Computed values

| compound | symmetry | system | theory | ΔE_sub [eV] |
|---|---|---|---|---|
| Mn5Si3-type Y5Si3 | - | Ti atom occupying a Si lattice site, site fraction 1/12 | DFT (PBEsol) | 3.5 |
| Au2YMg | #225 | In atom occupying a Mg lattice site, site fraction 1/8 | DFT (PBEsol) | 0.1 |